Simulation summary

Within r2SCAN with HSE06 band edges, N on O's site in InGa3O6 (Cm) (site 2a at 0.31 0 0.41) (remark: The perfect crystal gains by a distortion that a defect or a carrier set off in another calculation, so it is probably unstable at 0 K, and these numbers are for the undistorted form) is found to have a no-phonon line energy for electron trapping by the defect in charge state 0 of 2.15 eV, an E_rel (e⁻ capture at q = 0) of 0.99 eV, a mean phonon energy ħω for electron capture at q = 0 of 54 meV, a lower bound on the Huang–Rhys factor S for electron capture in charge state 0 of 18.2, a classical electron capture barrier ΔE_b (initial charge 0) of 0.34 eV and an emission peak energy for radiative electron capture in charge state 0 of 1.16 eV. Within r2SCAN meta-GGA, Rh3Ca4H12(100) (Im-3m, No. 229) (terminated by a half layer of Ca4H2, with H beneath) is found to have a work function of 1.65 eV. Within r2SCAN meta-GGA, the (10-11) surface of Sr3ZnRhO6 (R-3c) (ending in Sr over O and, on the other side, ending in O over SrZn) is found to have an avg. surface energy γ_s of 1.19 J/m2 and an average of the principal surface stresses (mean of both faces, tension positive) of 0.5 N/m. Within PBE0, a complex of germanium replacing aluminum and zinc replacing aluminum in AlN is found to have an E_bind for (Ge_Al–Zn_Al)⁺¹ from Ge_Al⁺¹ + Zn_Al⁰ (energy released on pairing) of 0.11 eV, an E_bind for (Ge_Al–Zn_Al)⁰ from Ge_Al⁺¹ + Zn_Al⁻¹ (energy released on pairing) of 0.60 eV and an E_bind for (Ge_Al–Zn_Al)⁻² from Ge_Al⁻¹ + Zn_Al⁻¹ (energy released on pairing) of -0.23 eV. Lanthanum vacancy (Vac_La) diffusion in monoclinic perovskite VLaO3 (ion charge: 3, path: the easiest) was studied in r2SCAN+U on a learned potential's paths, where its diffusion barrier equals 2.90 eV. Within r2SCAN+U, the (100) surface of Ba2NiWO6 (Fm-3m) (ending in half a plane of Ba over O) is found to have an outward displacement of the outermost Ba atoms relative to the slab centre of -0.23 angstrom. Within HSE06 hybrid DFT, a native selenium interstitial in Mg2SiSe4 (Pnma, No. 62) (remark: further charges may be stable) is found to have a charge-state transition level (+2/0) referenced to the VBM of 0.40 eV, a charge-state transition level (+2/0) under the CBM of 2.67 eV, a charge-state transition level (0/-2) referenced to the VBM of 2.47 eV and a charge-state transition level (0/-2) under the CBM of 0.60 eV. Within HSE06 hybrid DFT, an antimony-on-barium antisite in BaSbO2Cl (Cmcm, No. 63) (remark: further charges may be stable) is found to have a charge-state transition level (+1/-1) referenced to the VBM of 2.86 eV, a charge-state transition level (+1/-1) under the CBM of 1.13 eV, a charge-state transition level (-1/-3) referenced to the VBM of 3.21 eV and a charge-state transition level (-1/-3) under the CBM of 0.77 eV. Magnesium replacing gallium in Ga4HgP4Se (R3m, No. 160) (site 3a at 0 0 0.59, in the growth that favours it most) was studied in r2SCAN with HSE06 band edges, where its ΔH_f (E_F = E_VBM + E_g/2) equals 0.81 eV. O vacancy in SrSc2O4 (Pnma) (site 4c at 0.07 0.25 0.57) was studied in r2SCAN with HSE06 band edges (remark: further charges may be stable), where its spectral width of the emission at T = 300 K (h⁺ capture, initial q = +1) equals 0.62 eV. Carbon replacing nitrogen in WScN3 (P21/m, No. 11) (site 2e at 0.63 0.25 0.11) was studied in HSE06 hybrid DFT, where its charge-state transition level (+3/+2) referenced to the VBM equals 0.29 eV, its charge-state transition level (+3/+2) under the CBM equals 2.30 eV, its charge-state transition level (+2/+1) referenced to the VBM equals 0.70 eV, its charge-state transition level (+2/+1) under the CBM equals 1.88 eV, its charge-state transition level (+1/0) referenced to the VBM equals 0.90 eV and its charge-state transition level (+1/0) under the CBM equals 1.68 eV. Within HSE06 hybrid DFT, Pr3SbO7(110) (Cmcm, No. 63) (terminated by a half layer of O, with O beneath, from the bulk band edges) (remark: 4f levels left out) is found to have a CBM depth below vacuum of 2.02 eV.